Calculated properties

| compound | space group | system | theory | remark | result | experiment |
|---|---|---|---|---|---|---|
| MgRuAl | No. 38 | on the lattice of MgRuGa | vdW-DF-cx | - | density of states within about 0.2 eV of the Fermi energy 0.373 states/eV per atom | - |
| PtNiAl₂ | No. 123 | - | HSE03 | - | density of states within about 0.2 eV of the Fermi energy 0.308 states/eV per atom; mean Fermi speed 9.145 10⁵ m/s; ΔE relative to Fm3̄m 35.64 meV atom⁻¹ | - |
| TiNi₂Si₆ | No. 71 | +2% biaxial strain in the (010) plane | WC | - | density of states within about 0.2 eV of the Fermi energy 0.479 states/eV per atom | - |
| TiNi₂Ga | No. 123 | on the lattice of TiNi2Al | HSE06 | - | density of states within about 0.2 eV of the Fermi energy 0.451 states/eV per atom; mean Fermi speed 4.100 10⁵ m/s | - |
| HfCuGa₂ | No. 63 | at 4 GPa | r²SCAN+D3(BJ) | - | density of states within about 0.2 eV of the Fermi energy 0.415 states/eV per atom | - |
| WSnSe₄ | No. 8 | - | r²SCAN+rVV10 | - | density of states within about 0.2 eV of the Fermi energy 0.355 states/eV per atom | - |
| Co₆SiSb | No. 123 | - | r2SCAN | - | density of states within about 0.2 eV of the Fermi energy 0.960 states/eV per atom; spin polarisation in the vicinity of the Fermi level -71.03 %; highest spin moment of any atom 1.822 Bohr magnetons | - |
| Ba₄CoAu | No. 12 | - | r2SCAN | doubtful: the average over energy may be far from the value at the Fermi level itself, and can even change the other way | density of states within about 0.2 eV of the Fermi energy 0.666 states/eV per atom | - |
| BiTe₂ | No. 12 | - | PBEsol | - | density of states within about 0.2 eV of the Fermi energy 0.440 states/eV per atom | - |
| Ru7Ni | Pmmm | - | BEEF-vdW | - | density of states within about 0.2 eV of the Fermi energy 1.052 states/eV per atom | - |
| Ti₄AuZn₃ | No. 123 | - | rev-vdW-DF2 | - | density of states within about 0.2 eV of the Fermi energy 1.185 states/eV per atom | - |
| L21 MnCo₂Ge | - | -3% biaxial strain in the (001) plane | r2SCAN | - | density of states within about 0.2 eV of the Fermi energy 0.308 states/eV per atom; mean Fermi speed 5.411 10⁵ m/s; spin polarisation in the vicinity of the Fermi level 82.79 %; highest spin moment of any atom 3.203 Bohr magnetons; orbital moment m_orb of the most strongly magnetic element 0.013 Bohr magnetons; E(ε) − E(0) 18.80 meV atom⁻¹ | unstrained MnCo2Ge (L21, Fm-3m): ordered moment 3.6 μB (for Mn) |
| HfNbSnS6 | Cm | - | TM | - | density of states within about 0.2 eV of the Fermi energy 0.299 states/eV per atom | - |
| Co3Ag4Cu | P2/m | - | rSCAN | - | density of states within about 0.2 eV of the Fermi energy 0.529 states/eV per atom; spin polarisation in the vicinity of the Fermi level -45.95 %; highest spin moment of any atom 2.050 Bohr magnetons | - |
| ScAg₅As | No. 123 | - | LDA | - | density of states within about 0.2 eV of the Fermi energy 0.543 states/eV per atom | - |
| bismuth(I) iodide (BiI) | No. 221 | - | LDA (VWN) | - | density of states within about 0.2 eV of the Fermi energy 0.853 states/eV per atom; mean Fermi speed 7.541 10⁵ m/s | - |
| ordered Si₂.₅Ge₁.₅C | No. 8 | at 3 GPa | r2SCAN | - | density of states within about 0.2 eV of the Fermi energy 0.057 states/eV per atom | - |
| NaMnAs | No. 129 | at 4.5 GPa | r2SCAN | doubtful: it relaxed to a cell whose proportions differ from the given one's by over 8% | density of states within about 0.2 eV of the Fermi energy 0.487 states/eV per atom; spin polarisation in the vicinity of the Fermi level -31.66 %; G_VRH 27.88 GPa; Hill-averaged Young's modulus 69.90 GPa; C11 94.33 GPa; C12 18.16 GPa | - |
| Ni₂Te | No. 63 | - | HSE03 | - | density of states within about 0.2 eV of the Fermi energy 0.635 states/eV per atom | - |
| Hf4Ni3Zn | P4/mmm | - | r²SCAN+rVV10 | - | density of states within about 0.2 eV of the Fermi energy 0.668 states/eV per atom | - |
| ordered W₀.₃₇₅Mo₀.₆₂₅ | No. 44 | - | LDA | - | density of states within about 0.2 eV of the Fermi energy 0.560 states/eV per atom | - |
| L12 Fe₃Ga | - | -1% uniaxial strain along [110] | HSE06 | - | density of states within about 0.2 eV of the Fermi energy 0.407 states/eV per atom; spin polarisation in the vicinity of the Fermi level -38.75 %; highest spin moment of any atom 2.879 Bohr magnetons | unstrained Fe3Ga (Fm-3m): ordered moment 2.18 μB (for Fe, 298 K, site D) |
| C15 ZrCr2 | Fd-3m | +1.5% biaxial strain in the (111) plane | LAK | - | density of states within about 0.2 eV of the Fermi energy 0.568 states/eV per atom | - |
| FePtPd₂ | No. 156 | - | PBEsol | - | density of states within about 0.2 eV of the Fermi energy 0.935 states/eV per atom; mean Fermi speed 3.795 10⁵ m/s; spin polarisation in the vicinity of the Fermi level -1.17 %; highest spin moment of any atom 2.921 Bohr magnetons | - |